Simulation summary

## layered hexagonal AlN alloyed with Zn and Si (16.7% and 16.7% of the cation sublattice, respectively), flat layers imposed, in-plane cell vectors of the wurtzite phase's (0001) plane scaled by -1% biaxial strain, one special quasi-random Al32Zn8Si8N48 cell
r²SCAN+rVV10 results
effective coordination number (ECN) of N: 3.3
mean bond length at N sites: 1.790 Å

## amorphous Ga-Zn-O with Ga:Zn = 1:1, Ga atom (bonded to 4 O; 3.15 Å from the defect) at interstitial H (charge -1; as H on metal; nearest metals Ga at 1.5 Å, Zn at 2.1 Å, Ga at 2.7 Å, Zn at 2.9 Å and Ga at 3.1 Å)
HSE06 on r²SCAN geometries results
remark: such values missed their lab check; a learned potential made the glass; usually not the lowest form at this charge
⁷¹Ga NMR quadrupolar coupling parameter C_Q: -11.3 MHz

## GaAs(110) surface without adsorbates, reaction CBr4(g) → CBr3* + Br* (dissociative adsorption; CBr3 goes to the As atom and Br to the Ga atom) at two top atoms that face each other across a trough (bare Ga and bare As), surface cell area 1.35 nm²
HSE06-D3(BJ)//r²SCAN+rVV10 results
remark: not checked against measurements
pre-reaction adsorption energy, negative when bound: -0.86 eV
reaction energy relative to the separated reactants: -2.04 eV

## one tin atom on an unsupported, defect-free monolayer of 1T-PtSe2
rev-vdW-DF2 on r²SCAN+rVV10 geometries results
remark: the same calculation in r2SCAN+rVV10 missed its lab check; may not be converged; at its deepest site the atom has taken the place of one Pt, which it pushed off
E_bind at the most favourable binding site, free-atom reference, positive when bound: 2.15 eV

## cubic PtAl2 in No. 225, interstitial phosphorus (P_i) diffusion, stable configuration: substitutional P on the Pt sublattice plus the ejected Pt atom
RPBE on rescaled r²SCAN geometries results
remark: not checked against measurements; the lowest interstitial has a host atom off its site, which may take a high barrier to reach; in the undisturbed crystal it would dissolve less, bind to vacancies much more strongly and perhaps move faster; reaching this path from the most stable site may cost more
classical energy barrier to three-dimensional migration (no ZPE): 1.88 eV
energy barrier to diffusion in 3D with zero-point vibrational energy from r2SCAN: 1.88 eV

## Mo in Im-3m, cleavage through a sheet of Pd on Mo sites in the (100) plane, 2.52 Pd per nm² or 1 per 4 primitive cells of the plane, neutral cell, cut between atomic planes 1.58 Å apart
r²SCAN+rVV10 on r²SCAN geometries results
remark: the same calculation in r2SCAN missed its lab check; r2SCAN probably overstates the clean faces' magnetism
change in relaxed ideal work of fracture per Pd atom (energy at the new surface minus that in the bulk, negative if embrittling): -2.38 eV
relative change in relaxed cleavage energy compared with the pristine crystal: -12.8 %

## initially bare Pd(111), after adsorbing 5.1 O per nm², removal of one surface atom as Pd(g), 0.79 nm² cell
r²SCAN+rVV10 results
remark: not checked against measurements; a rebuilt layer, which a real surface needn't reach; an upper bound; its electronic state is in doubt; r2SCAN+rVV10's magnetism here may be an artefact
ΔE_rem (minimum over sites found, any ligands supplied by the surface): 5.40 eV

## second transition state in the aqueous cleavage of the Ge-O bond of GeH3-OH by water, 3 further explicit waters, in pure water, associative path; at this point: Ge-O breaks and 2 H transfers
B3LYP-D4/C-PCM results
germanium–oxygen separation along the bond to the leaving group: 2.197 Å
imaginary frequency magnitude: 412 cm⁻¹

## a shorted capacitor of polar (Pca21) Hf0.5Zr0.5O2 (111) between Ir(111) electrodes, 6 cation planes thick, ordered alloy, fcc Ir strained to fit the film, abrupt single-domain model, polarization counted from cubic fluorite, polarized from bottom to top, with one O vacancy just under cation plane 2 from the bottom (by its place in the cubic fluorite), on a site that is fourfold in the bulk, one per 45 Å², neutral cell, planes counted from the interface that the polarization points away from
r²SCAN+rVV10 results
remark: not checked against measurements
average cation charge from Bader analysis in cation layer 1: 2.54 e
average cation charge from Bader analysis in cation layer 2: 2.66 e
average cation charge from Bader analysis in cation layer 3: 2.68 e
average cation charge from Bader analysis in cation layer 4: 2.67 e
average cation charge from Bader analysis in cation layer 5: 2.67 e
average cation charge from Bader analysis in cation layer 6: 2.56 e

## trigonal Cu2Al3 in No. 164, vacancy-nitrogen pair (V_Al–N_i), vacancy on the 2d Al site, in a hole beside the vacant site
r2SCAN results
remark: only metastable, as the same atoms are lower as a pair
relaxation volume V_rel calculated with a supercell of 180 lattice sites: 5.4 Å³
distance from the point-defect atom to the closest aluminum atom: 1.81 Å
distance from the N defect atom to the center of the vacant site: 2.36 Å
net atomic charge of the N defect atom from Bader analysis: -2.27 e

## clean monoclinic ZrO2(001) surface, surface Zr atom (bonded to 6 O; 0.9 Å below the adsorbate-free surface's top heavy atom) beside reacted acetylacetone (enol) (split into C5H7O2 (on Zr) and H (on O)), surface coverage 0.93 nm⁻²
HSE06 ΔSCF on r²SCAN+rVV10 geometries results
remark: its lab check passed, but had no case like this; the surface is metastable, as it has a lower form; its calibration, in a metal, may not carry over; other products may be lower; less sure for a transition metal in a compound
Zr 3d5/2 binding energy (referenced to the vacuum level of the adsorbate-free surface, calibrated to one measured line): 187.22 eV

## reaction IrCp(CO)2* → Ir(CO)2* + (Cp)* on Ir(111) precovered with 1.9 (Cp) per nm², 1.61 nm² surface supercell
rev-vdW-DF2 results
remark: this method missed its lab check on clean surfaces' barriers; the layer has a lower arrangement that the search missed
saddle-point energy with respect to the gaseous reactant: -2.47 eV
coverage-induced shift of the transition-state energy from its clean-surface value, both relative to the gas phase: 0.67 eV

## Ti impurity in a Σ5(001) twist boundary of FCC Cu, occupying Cu lattice sites, 1.56 solutes per nm²
PBEsol + Landauer transport results
remark: the same calculation in r2SCAN missed its lab check on pure metals' clean boundaries; what a magnetic solute adds depends strongly on the functional; the functionals differ on the solute's moment; may not be converged; its magnetic state is unsure
change in specific resistance relative to the clean grain boundary: 0.257 fΩ m²
RA: 0.417 fΩ m²
mean reflection coefficient for electrons: 31.7 %
conductance per area from the Landauer formula: 0.7586 ×10¹⁵ S/m²

## H-saturated Si(100)-2×1 (two H per dimer, one on each Si), band of the symmetric Si-O stretch of O bonded to C and Si (the higher in wavenumber of 2 such; one mode per cell) at the reacting site after the step Si-H* + SiPh(OMe)3 → Si-SiPh(OMe)2* + MeOH, 1.2 nm² supercell
r²SCAN+rVV10 results
remark: the product may have lower forms
harmonic normal-mode frequency: 751 cm⁻¹
harmonic frequency ω of the deuterated analog (D for H): 718 cm⁻¹

## CH3NC(CH3)NC on the (0001) surface of cobalt
rev-vdW-DF2 results
shortest C–Co bond length between adsorbate and surface: 1.90 Å
shortest N–Co bond length between adsorbate and surface: 1.97 Å
max. C-N bond length (adsorbate): 1.47 Å
intramolecular C–C bond length of the adsorbed species: 1.50 Å

## TiSi2(001) (Strukturbericht C54, clean surface), N atom (bonded to H, and to 2 Si and 2 Ti of the surface) of intact adsorbed NH, surface coverage 0.64 nm⁻²
r²SCAN ΔSCF on r²SCAN+rVV10 geometries results
remark: not checked against measurements; the thin slab distorts; the surface is metastable, as it has a lower form
N 1s BE shift from N with 3 bonded H neighbors in NH3 vapor (WF of the adsorbate-free surface added): -3.08 eV
N 1s binding-energy shift excluding final-state relaxation, with the pre-adsorption surface work function added (reference: N bonded to 3 H in gas-phase NH3): 1.68 eV
final-state (FS) term of the N 1s CLS (ref. N bound to 3 H in NH3 gas, adsorbate-free surface WF added): -4.76 eV